First-principles data

PBEsol predicts that the band of the bend of OH bonded to Si (mixed with the Si-O stretch of OH bonded to Si; the higher in wavenumber of 2 such; one mode per cell) at the reacting site before the step O-HfCl3* + MeNH2 → O-HfCl2(NHMe)* + HCl (earlier: HfCl4 binds at O-H and loses Cl as HCl) on alpha-cristobalite SiO$_2$ (101) surface carrying 4.9 × 10¹⁴ single silanols/cm² (1.6 nm² supercell) (remark: not checked against measurements) has an infrared intensity (per cell, field normal to the surface) of 4.1 km/mol.